- surface step CpIr(cod)* → CpIr(cyclo[CCH$_2$CH$_2$CHCHCH$_2$CH$_2$CH])* + H* on the Ir(211) surface, cod: 1,5-cyclooctadiene: harmonic transition-state theory on optB88-vdW//rev-vdW-DF2 (remark: the same calculation in rev-vdW-DF2 missed its lab check on barriers; an adsorbate's ring lies on the surface, and has nearly left its metal; the barrier may be far too high, as the path may not begin at the reactant's lowest pose) log10(k$_1$/s⁻¹), forward step, T = 200 °C 2.2, log10(k$_1$/s⁻¹), forward step, T = 300 °C 4.1, log10(k$_1$/s⁻¹), forward step, T = 400 °C 5.4
- surface reaction CH$_3$CH$_2$I_ads → C$_2$H$_5$_ads + I_ads on Mo(110) with 10.7 × 10¹⁴ cm⁻² of preadsorbed O, surface cell area 1.12 nm²: harmonic transition-state theory on r2SCAN+rVV10//rev-vdW-DF2 (remark: the same calculation in rev-vdW-DF2 missed its lab check on clean surfaces' barriers; the layer has a lower arrangement that the search missed; the barrier may be too high, as the path starts above the reactants' lowest state; the layer rearranges into a higher form than its reference, and a lower one may exist) log10(k$_1$/s⁻¹), forward step, T = 200 °C 5.6, log10(k$_1$/s⁻¹), forward step, T = 300 °C 7.0, log10(k$_1$/s⁻¹), forward step, T = 400 °C 7.9, log10 of the reverse rate constant in s⁻¹ at 300 °C, per site at unit coverages -6.8
- HfBr$_4$* dissociation to HfBr$_3$* + Br* on the HfN(100) surface exposing both Hf and N: harmonic transition-state theory on RPBE//rev-vdW-DF2 log10(k$_1$/s⁻¹), forward step, T = 200 °C 3.2, log10(k$_1$/s⁻¹), forward step, T = 300 °C 4.9, log10(k$_1$/s⁻¹), forward step, T = 400 °C 6.1, log10 of the reverse rate constant in s⁻¹ at 300 °C, per site at unit coverages 7.3, log10 of the fraction of gas-phase collisions with the surface that lead to reaction at 300 °C 0.0
- the reaction CH3C(CH3)C(CH3)CH3* → CH3C(CH2)C(CH3)CH3* + H* on Al/Ru-terminated RuAl(110): harmonic transition-state theory on r2SCAN+rVV10//rev-vdW-DF2 (remark: the same calculation in rev-vdW-DF2 missed its lab check on barriers; the slab's lower magnetic state isn't used) log10(k$_1$/s⁻¹), forward step, T = 200 °C 9.4, log10(k$_1$/s⁻¹), forward step, T = 300 °C 9.9, log10(k$_1$/s⁻¹), forward step, T = 400 °C 10.3, log10 of the reverse rate constant in s⁻¹ at 300 °C, per site at unit coverages 2.4, log10 of the fraction of gas-phase collisions with the surface that lead to reaction at 300 °C 0.0
- reaction Pt(CH3)2(CO)2* → Pt(CH3)(CO)2* + CH3* on Si-terminated PtSi(011) (axes b < a < c) precovered with 5.7 Cl per nm², surface cell area 1.58 nm²: harmonic transition-state theory on optB88-vdW//rev-vdW-DF2 (remark: the same calculation in rev-vdW-DF2 missed its lab check on clean surfaces' barriers; the surface itself rearranges; may be too fast, as any rise to the separated fragments isn't counted) log10(k$_1$/s⁻¹), forward step, T = 200 °C -8.3, log10(k$_1$/s⁻¹), forward step, T = 300 °C -4.8, log10(k$_1$/s⁻¹), forward step, T = 400 °C -2.4
- reaction N2H4* → 2 NH2* on Ru(0001) precovered with 2.0 tmm per nm², 1.02 nm² cell, tmm: trimethylenemethane: harmonic transition-state theory on r2SCAN+rVV10//rev-vdW-DF2 (remark: the same calculation in rev-vdW-DF2 missed its lab check on clean surfaces' barriers) log10(k$_1$/s⁻¹), forward step, T = 200 °C 9.9, log10(k$_1$/s⁻¹), forward step, T = 300 °C 10.5, log10(k$_1$/s⁻¹), forward step, T = 400 °C 10.9, log10 of the reverse rate constant in s⁻¹ at 300 °C, per site at unit coverages -7.7
- H transfer from adsorbed SiHI$_3$ to the Mo/Si-terminated tetragonal MoSi$_2$(110) surface to give SiI$_3$* and H*: harmonic transition-state theory on r2SCAN+rVV10//rev-vdW-DF2 (remark: the same calculation in rev-vdW-DF2 missed its lab check on barriers; it probably has a faster way to split) log10(k$_1$/s⁻¹), forward step, T = 200 °C 6.8, log10(k$_1$/s⁻¹), forward step, T = 300 °C 8.0, log10(k$_1$/s⁻¹), forward step, T = 400 °C 8.8, log10 of the reverse rate constant in s⁻¹ at 300 °C, per site at unit coverages 6.2, log10 of the fraction of gas-phase collisions with the surface that lead to reaction at 300 °C 0.0
- reaction Cu(CH3CH(CH2)CH3)* + H* → Cu* + CH3CH(CH3)CH3* on Al/Cu-terminated η2-CuAl(001) (axes b < c < a): harmonic transition-state theory on RPBE//rev-vdW-DF2 (remark: a lower minimum lies just before the saddle) 200 °C forward rate constant per site at unit coverages, log10(k/s⁻¹) 2.9, 300 °C forward rate constant per site at unit coverages, log10(k/s⁻¹) 4.7, 400 °C forward rate constant per site at unit coverages, log10(k/s⁻¹) 6.0
- the reaction MoCl4* + SiI3* → MoCl3* + SiClI3* on Si-terminated Mo5Si3(110): harmonic transition-state theory on optB88-vdW//rev-vdW-DF2 (remark: the same calculation in rev-vdW-DF2 missed its lab check on barriers; a bond is so stretched that an adsorbate may be little more than its pieces; close to its periodic image, so may depend on the cell's size; the barrier may be far too high, as the path may not begin at the reactant's lowest pose; the path may not begin at the reactant's pose; only an estimate, as no saddle converged; further bonds break past the saddle) 200 °C forward rate constant per site at unit coverages, log10(k/s⁻¹) -8.3, 300 °C forward rate constant per site at unit coverages, log10(k/s⁻¹) -4.4, 400 °C forward rate constant per site at unit coverages, log10(k/s⁻¹) -1.6
- the reaction Rh(cod)(Cp)* → Rh(Cp)* + cod* on Rh(211) precovered with 1.1 (Cp) per nm², 1.78 nm² cell, cod: 1,5-cyclooctadiene: harmonic transition-state theory on r2SCAN+rVV10//rev-vdW-DF2 (remark: the same calculation in rev-vdW-DF2 missed its lab check on clean surfaces' barriers; an adsorbate's ring lies on the surface, and has nearly left its metal; DFT didn't follow the whole path; the slab's lower magnetic state isn't used; may be too fast, as any rise to the separated fragments isn't counted) log10(k$_1$/s⁻¹), forward step, T = 200 °C 6.7, log10(k$_1$/s⁻¹), forward step, T = 300 °C 8.0, log10(k$_1$/s⁻¹), forward step, T = 400 °C 8.9
- reaction Ni(tmeda)Cl* + Al(CH3)2Cl2* → Ni(tmeda)(CH3)Cl* + Al(CH3)Cl2* on Al-terminated Ni2Al3(10-11), tmeda: tetramethylethylenediamine: harmonic transition-state theory on RPBE//rev-vdW-DF2 (remark: the barrier may be far too high, as the path may not begin at the reactant's lowest pose; further bonds break past the saddle) 200 °C forward rate constant per site at unit coverages, log10(k/s⁻¹) -11.7, 300 °C forward rate constant per site at unit coverages, log10(k/s⁻¹) -7.6, 400 °C forward rate constant per site at unit coverages, log10(k/s⁻¹) -4.7
- Zr(CH$_3$)$_2$* → Zr(CH$_3$)* + CH$_3$* on D0₂₃ ZrAl$_3$(110) (Al-terminated): harmonic transition-state theory on r2SCAN+rVV10//rev-vdW-DF2 (remark: the same calculation in rev-vdW-DF2 missed its lab check on barriers; the saddle has no imaginary mode on a rigid slab) log10(k$_1$/s⁻¹), forward step, T = 200 °C 2.8, log10(k$_1$/s⁻¹), forward step, T = 300 °C 4.8, log10(k$_1$/s⁻¹), forward step, T = 400 °C 6.3, log10 of the reverse rate constant in s⁻¹ at 300 °C, per site at unit coverages 7.4